DFT results

- S solute at the (10-13)[1-210] symmetrical tilt grain boundary in hcp Ru, Γ = 1/0.67 atoms/nm²: r²SCAN (remark: not checked against measurements; the host has moments that may be an artifact) solute energy at the fracture surface, left in place after cleavage, relative to substitutional solution in bulk Ru (negative = segregates) -3.88 eV
- S at the Ru(0001)/N-terminated WC-type TaN(0001) coincidence interface, A = 1.01 nm² per solute, coincidence lattice of 16:13 surface meshes, azimuthal rotation 13.9°, TaN strained by 2.2% and 2.2%: r²SCAN (remark: not checked against measurements; an idealized interface, with no sites tried inside the TaN; the fracture surfaces are metastable) E_seg^FS, solute from a bulk substitutional site in Ru to the Ru fracture surface (negative = binding) -4.76 eV